Computed values

Task: estimate the DFT (r2SCAN) result for Ca2YSc (P4mm).
Answer: local magnetic moment on Y 0.21 Bohr magnetons and local magnetic moment on Sc 0.24 Bohr magnetons

Task: estimate the r2SCAN+rVV10 result for CsLiAc2S4 (Cmcm).
Answer: mean atomic volume 30 A^3/atom

Task: estimate the DFT (r2SCAN) result for LaY3Au4 (R-3m).
Answer: mean atomic volume 24 A^3/atom

Task: estimate the r2SCAN+rVV10 result for K3Ce2HfSe6 (C2/m).
Answer: ΔE_f -1.8 eV per atom